Computed values

HSE06 predicts that CsZn2InF6 [Fm-3m] has a calculated Eg (direct) of 4.96 eV.
Measurements on Ag3SI (α, Im-3m) find an optical gap of 1.47 eV (298 K, quenched, photoacoustic spectroscopy). Measurements on Ag3SI (β, Pm-3m) find a density of 6.86 g/cm³ (single crystal, measured density). HSE06+D3 gives γ-Ag3SI a calculated Eg (direct) of 2.03 eV, a ρ_calc of 7.18 g/cm³ and an E_compound − E_competing phases of 21 meV per atom.
HSE06 predicts that Li5BiS4 [R-3m] has a calculated Eg (direct) of 2.15 eV.
HSE06 predicts that Cs2PoCl6 [Fm-3m] has a calculated Eg (direct) of 4.26 eV.
HSE06 gives cubic CsGeBr3 [Pm-3m] a calculated Eg (direct) of 0.86 eV.
HSE06 gives KOH [R3m] a calculated Eg (direct) of 5.38 eV.
In the lab, SrH2 (Pnma) shows a density of 3.27 g/cm³ (distorted PbCl2 type). HSEsol gives cotunnite-type SrH2 [Pnma] a calculated Eg (direct) of 4.76 eV, a ρ_calc of 3.46 g/cm³ and an E_compound − E_competing phases of -561 meV per atom.
r2SCAN predicts that Fr2TlBr5 [P4/mmm] has a calculated Eg (direct) of 1.31 eV.
r2SCAN predicts that RbGaMo2O8 [P-3] has a calculated Eg (direct) of 4.48 eV.
r2SCAN predicts that Cs4P2O7 [C2] has a calculated Eg (direct) of 5.28 eV.
PBE gives K2S2O7 [C2] a calculated Eg (direct) of 5.11 eV.
PBE gives Bi2SnTe4 [R-3m] a calculated Eg (direct) of 0.51 eV.